r²SCAN+rVV10 run on pristine InP(110) surface, etch step SF6(g) → 2 F (each on 1 In) + SF4 (near the surface, with no covalent bond to it) (SF6 breaking its S-F bond), surface area of 1.47 nm² per cell finished: Bader charge of the reacting In atom at the transition state = 1.13 e, Bader charge of the reacting S atom at the transition state = 3.31 e, Bader charge of the reacting F atom at the transition state = -0.65 e